orthorhombic ordered Zr2Se0.25S0.75 (Imm2) | GFN1-xTB (tight binding) | mean density of states in a window of roughly ±0.4 eV centred on E_F: 2.930 states/eV per atom
orthorhombic Y4CN (Imma), (110) surface, 7.5 Å thick | HSE06 hybrid DFT | theoretical energy gap: 0.00 eV